Calculated properties

The reaction Na-O + H2O → Na-OH + H-O of one molecule with one Na-O bond in vitreous Na2Si2O5 (3 typical bonds, averaged) was studied in rev-vdW-DF2 on r2SCAN+rVV10 geometries (remark: barely checked against measurements; a learned potential made the glass; probably about 0.2 eV too low, to judge by coupled cluster on molecules; the search is unsure in glasses with a metal; many such bonds gave no path; at some sites the attacked bond doesn't fully break), where its transition-state energy (relative to the free gas and the empty glass) equals 0.74 eV.